CCC* → C2* + C* step on the tetragonal WSi$_{2}$(112) surface with Si termination by r²SCAN+rVV10//rev-vdW-DF2 (remark: the same calculation in rev-vdW-DF2 missed its lab check; the surface itself rearranges) -> reaction barrier measured from the adsorbed reactant 2.10 eV
Cu$_{2}$O(100) with 5.6 bridging OH/nm² (model of native copper oxide), tricarbonyl(cycloheptatriene)molybdenum adsorbed, 1.43 nm² cell by HSE06-D3(BJ)//r²SCAN+rVV10 (remark: not checked against measurements) -> adsorption energy for molecular (undissociated) adsorption, negative if favourable -1.07 eV
single Ru adatom on Ru(0001) with a 3:1 Ru:Bi mixed surface layer by DFT-PBEsol (remark: the clean slab's structure differs between functionals; the added element's arrangement is assumed) -> ΔE for adatom–surface atom exchange -2.685 eV
NiAl in Pm-3m, neutral Ni vacancy, rich limits set by the pure elements or spontaneous vacancies, ignoring other compounds by DFT (r2SCAN) (remark: not checked against measurements) -> E$_{f}$ (Ni-rich) 1.06 eV, E$_{f}$ (Al-rich) 0.00 eV
SiCl$_{4}$* → SiCl$_{3}$* + Cl* on Rh(211) by optB88-vdW//rev-vdW-DF2 (remark: not checked against measurements) -> reaction energy with each species adsorbed separately -2.01 eV
bixbyite indium(III) oxide, Na substituting for In, on the 24d site with 6 O neighbours at a mean 2.19 Å by DFT (r2SCAN) -> net atomic charge of Na from Bader analysis, defect charge state 0 0.86 e, net atomic charge of Na from Bader analysis, defect charge state -2 0.87 e
adsorbed Ta(CH$_{3}$C(CH$_{2}$)CH$_{3}$)Br$_{4}$ on the aluminum-terminated (110) surface of Al$_{3}$Ta by rev-vdW-DF2 -> d(Ta–H) in the adsorbate 2.22 Å, longest C-C bond length in the adsorbate 1.56 Å
α-cristobalite SiO2(101) with 4.9 single silanols per nm², Cl atom (in Cl2H3HfN2; bonded to Hf; one of 2 alike) of the adsorbed product of the step O-HfCl3* + N2H4 → O-HfCl2(NHNH2)* + HCl (earlier: HfCl4 binds at O-H and loses Cl as HCl), coverage 0.61 per nm² by HSE06 ΔSCF on r²SCAN+rVV10 geometries (remark: its lab check passed, but had no case like this; the product may have lower forms) -> binding energy E$_{b}$ of the chlorine 2p3/2 level with respect to the vacuum level of the surface without adsorbates (calibrated to one measured line) 204.50 eV
gas-phase reaction Ir(EtCp)(cod) → IrH(cod) + cyclo[C(CHCH3)CHCHCHCH], cod: 1,5-cyclooctadiene by PBE0-D3(BJ) -> absolute value of the TS imaginary frequency 1663 cm⁻¹, d(C–H) at the transition state for the bond being cleaved 1.725 Å, d(Ir–C) at the transition state for the bond being cleaved 2.157 Å, forming Ir-H bond distance at the TS 1.787 Å
orthorhombic germanium selenide, Si substituting for Se by r²SCAN+rVV10 -> net atomic charge of Si from Bader analysis, defect charge state 0 0.23 e, net atomic charge of Si from Bader analysis, defect charge state -2 -0.11 e
amorphous indium zinc oxide (In:Zn = 1:5 in atomic ratio) with interstitial oxygen, Fermi level at the conduction band minimum, against ½O2 by HISS (remark: a learned potential made the glass; not checked against measurements, and a related check on crystals missed) -> root-mean-square deviation of the formation energy from its site average, charge 0 0.23 eV, root-mean-square deviation of the formation energy from its site average, charge -2 0.53 eV
amorphous mixed oxide of indium, gallium and zinc in the atomic proportions 5:1:3, O atom (neighbours Zn at 1.99 Å (which has 4 O), Zn at 1.99 Å (4 O), Ga at 2.05 Å (5 O), In at 2.10 Å (5 O)), defect-free, quenched sample 3, 1 eV broadening, energy scale calibrated to ZnO's measured peak by r²SCAN with half a core hole (remark: not checked against measurements; a learned potential made the glass) -> oxygen K-edge photoabsorption cross section at peak 1 of 4 1.02 Mb, absolute height of the 2nd of 4 peaks in the oxygen K-edge absorption spectrum 1.02 Mb, σ$_{abs}$ at the 3rd of 4 O K-edge peaks 1.00 Mb, σ$_{peak}$ (O K-edge, peak 4 of 4) 0.62 Mb